Crystal	Space group	Case	Theory	Remark	Result
rock-salt lead telluride	Fm-3m	-	r2SCAN+SOC	The undoped crystal's own electrons and holes change the coefficient by 10 μV/K or more up to 10¹⁸ per cm³ at 300 K, up to 10¹⁹ at 600 K and up to 10²⁰ at 900 K, and the second set's often at heavier doping and lower temperature too. Those values hang on the gap, and on giving electrons and holes the same relaxation time. r2SCAN usually makes a gap too narrow. HSE06 gives these bands a gap of 0.20 eV	undoped Seebeck coefficient (300 K) -30 μV/K; undoped Seebeck coefficient (600 K) -17 μV/K; undoped Seebeck coefficient (900 K) -1 μV/K
HgAg2GeS4	I-42m	mobile electrons	r2SCAN+SOC	The undoped crystal's own electrons and holes change the coefficient by 10 μV/K or more up to 10¹⁸ per cm³ at 900 K, and the second set's often at heavier doping and lower temperature too. Those values hang on the gap, and on giving electrons and holes the same relaxation time. r2SCAN usually makes a gap too narrow. HSE06 gives these bands a gap of 1.22 eV	highest power factor over relaxation time (with a coefficient of at least 100 microvolt per K, 900 K) 6.8 ×10¹⁰ W/(m K² s)
Mg2BaP2	P-3m1	for T = 300 K	r2SCAN+rVV10	-	frequency below which heat is carried in 100 nm grains (50%) 88 cm-1; frequency below which heat is carried in 100 nm grains (90%) 214 cm-1
SnTi4O10	P-1	-	r²SCAN	-	calculated least direct gap with spin-orbit coupling 2.29 eV
AlAg2BO4	I-4	p-type transport	r2SCAN+SOC	The undoped crystal's own electrons and holes change the coefficient by 10 μV/K or more up to 10¹⁸ per cm³ at 900 K, and the second set's often at heavier doping and lower temperature too. Those values hang on the gap, and on giving electrons and holes the same relaxation time. r2SCAN usually makes a gap too narrow. HSE06 gives these bands a gap of 2.44 eV; The holes are so heavy that they may hop rather than move in bands, which the calculation assumes	highest power factor over relaxation time (300 K) 24 ×10¹⁰ W/(m K² s); highest power factor over relaxation time (600 K) 24 ×10¹⁰ W/(m K² s); highest power factor over relaxation time (900 K) 23 ×10¹⁰ W/(m K² s)
BCl3	P63/m	-	r2SCAN+rVV10	-	mean on site force constant (B) 360 N/m; mean on site force constant (Cl) 152 N/m
Th(NO3)2(OH)2·2H2O	C2/c	mobile electrons	r2SCAN+SOC	The electrons are so heavy that they may hop rather than move in bands, which the calculation assumes	Seebeck coefficient at 300 K (doping 1e+18 per cm³) -700 μV/K; Seebeck coefficient at 300 K (doping 1e+19 per cm³) -501 μV/K; Seebeck coefficient at 300 K (doping 1e+20 per cm³) -304 μV/K; Seebeck coefficient at 300 K (doping 1e+21 per cm³) -110 μV/K
Ca2SnSe3	Immm	-	r2SCAN and r2SCAN+rVV10	has imaginary modes	electronic permittivity 9.13; refractive index 3.02; birefringence 0.887; reflectance below the gap 0.253; electronic polarisability 27.6 Å³ per formula unit; highest polar longitudinal frequency 246 cm-1
beta-zinc oxalate	-	mobile electrons	r2SCAN+SOC	-	Seebeck coefficient at 600 K (doping 1e+18 per cm³) -816 μV/K; Seebeck coefficient at 600 K (doping 1e+19 per cm³) -617 μV/K; Seebeck coefficient at 600 K (doping 1e+20 per cm³) -419 μV/K; Seebeck coefficient at 600 K (doping 1e+21 per cm³) -222 μV/K
CoSrSi	P4/nmm	-	r²SCAN	-	highest phonon energy 49 meV
PbSrGeO4	P2_12_12_1	-	r²SCAN	-	largest Pockels coefficient 1.80 pm/V; largest n3r 14.1 pm/V; largest n3r over the permittivity along the field 0.76 pm/V
TiZnSb2O6	P1	-	r²SCAN	-	refractive indices for light polarised (at θ = 36° from z and φ = −9° from x) 2.150; refractive indices for light polarised (at θ = 83° from z and φ = 90° from x) 2.245; refractive indices for light polarised (at θ = 55° from z and φ = −175° from x) 2.304
SnPtS4	P2/m	-	r2SCAN+rVV10	-	rms displacement at 298 K (Pt, a) 0.062 Å; rms displacement at 298 K (Pt, b) 0.060 Å; rms displacement at 298 K (Pt, c) 0.095 Å; rms displacement at 298 K (Sn, a) 0.072 Å; rms displacement at 298 K (Sn, b) 0.071 Å; rms displacement at 298 K (Sn, c) 0.124 Å
CuNiHfSi2	I-4m2	-	r²SCAN	-	resistivity at 300 K (a) 12 μΩ cm; resistivity at 300 K (c) 12 μΩ cm
3R-molybdenum disulfide	R3m	-	HSE06+SOC	-	undoped Seebeck coefficient (900 K) -53 μV/K
Hg2GeO4	Fddd	-	r2SCAN+rVV10	-	mean on site force constant (Hg) 183 N/m; mean on site force constant (Ge) 543 N/m; mean on site force constant (O) 224 N/m